Computed values

Sc1 Y1 Zn3 (C2/m) was studied in r²SCAN, where its reflectance (450 nm) equals 54 %, its reflectance (550 nm) equals 60 %, its reflectance (633 nm) equals 63 % and its reflectance (650 nm) equals 63 %. Within r²SCAN, F6 Sn1 Sr1 Zn1 (P312) is found to have a nearest neighbours (Zn–F) of 2.05 Å, a nearest neighbours (Sr–F) of 2.40 Å and a nearest neighbours (Sn–F) of 2.42 Å. Within r²SCAN, Al1 Ba2 Mg6 (C2/m) is found to have a mean Bader charge (Ba) of 1.02 e, a mean Bader charge (Mg) of 0.05 e and a mean Bader charge (Al) of -2.31 e. Within r²SCAN, At1 Bi1 Mg1 O6 (P312) is found to have a mean Bader basin volume (Bi) of 17.8 Å³, a mean Bader basin volume (Mg) of 4.6 Å³, a mean Bader basin volume (At) of 11.4 Å³ and a mean Bader basin volume (O) of 14.8 Å³. Within r²SCAN, Pd5 Sb1 Sc6 (Cmmm) is found to have a states at Fermi level with spin-orbit coupling of 0.45 per eV per atom. Ni1 Pd2 S2 (Ibam) was studied in r²SCAN, where its field gradient Vzz (Ni) equals 3.80 ×10²¹ V/m², its field gradient's asymmetry (Ni) equals 0.17, its quadrupole coupling size (Ni) equals 14.9 MHz, its highest NQR line (Ni) equals 7.47 MHz, its field gradient Vzz (S) equals -3.02 ×10²¹ V/m² and its field gradient's asymmetry (S) equals 0.06. Au4 Ba1 Ca2 Mg1 (R3̄m) was studied in r²SCAN (remark: metallic, and in good metals electrons carry most of the heat), where its bulk over shear modulus equals 4.76, its longitudinal sound speed equals 2.40 km/s, its transverse sound speed equals 0.97 km/s, its mean sound speed equals 1.10 km/s, its Debye temperature equals 111 K and its minimum lattice thermal conductivity equals 0.28 W/(m K). Within r²SCAN, C1 O3 Rb1 Tl1 (C2/m) is found to have a field gradient Vzz (Rb) of 5.40 ×10²¹ V/m², a field gradient's asymmetry (Rb) of 0.32, a quadrupole coupling size (Rb) of 17.4 MHz, a highest NQR line (Rb) of 8.87 MHz, a field gradient Vzz (Tl) of -12.1 ×10²¹ V/m² and a field gradient's asymmetry (Tl) of 0.50. Within r2SCAN+rVV10, C₁₅H₁₅NO₂ (P1̄) is found to have a gap slope with pressure of -7.2 meV/GPa, a computed gap slope with log volume of 0.09 eV, a computed least direct gap slope with log volume of 0.08 eV and a hydrostatic bulk modulus of 12.5 GPa. Within r²SCAN, CrRh9Pt2 (P4/mmm) (remark: metallic, and in good metals electrons carry most of the heat) is found to have a bulk over shear modulus of 1.82, a longitudinal sound speed of 5.77 km/s, a transverse sound speed of 3.25 km/s, a mean sound speed of 3.61 km/s, a Debye temperature of 447 K and a minimum lattice thermal conductivity of 1.2 W/(m K). Al1 Au1 Sc2 (P4/mmm) was studied in r²SCAN, where its reflectance (450 nm) equals 47 %, its reflectance (550 nm) equals 52 %, its reflectance (633 nm) equals 57 % and its reflectance (650 nm) equals 57 %. Cr1 Rh6 W1 (P4/mmm) was studied in r²SCAN (remark: metallic, and in good metals electrons carry most of the heat), where its bulk over shear modulus equals 1.64, its longitudinal sound speed equals 6.18 km/s, its transverse sound speed equals 3.58 km/s, its mean sound speed equals 3.98 km/s, its Debye temperature equals 493 K and its minimum lattice thermal conductivity equals 1.3 W/(m K). Fe2 Li2 O6 Si1 (C222) was studied in HSE, where its sizes of the largest moments within atomic spheres (Fe) equals 3.79 μB and its sizes of the largest moments within atomic spheres (O) equals 0.11 μB. Within r2SCAN + SOC, Na3 Pa1 Pb2 Te6 (C2/m) is found to have a valence spin splitting of 0.00 meV, a valence spin splitting coefficient α of 0.00 eV Å, a conduction spin splitting of 0.00 meV and a conduction spin splitting coefficient α of 0.00 eV Å. Within r²SCAN, Eu2 Ga3 Ir1 (P6₃/mmc) is found to have a states at the Fermi level of 0.81 per eV per atom. Within r²SCAN, Ni5 Sc1 (P6/mmm) is found to have a reflectance (450 nm) of 58 %, a reflectance (550 nm) of 61 %, a reflectance (633 nm) of 62 % and a reflectance (650 nm) of 62 %.